Computed values

Task: estimate the r2SCAN result for the GeSbTa (100) surface [P4/nmm] (5.6-Å-thick slab).
Answer: WF 4.67 eV

Q: What does MACE-MPA-0 (machine-learned potential) give for the Al3CuY2 (010) surface [Cm] (8.9-Å-thick slab)?
A: The specific surface energy is 1.21 J m-2.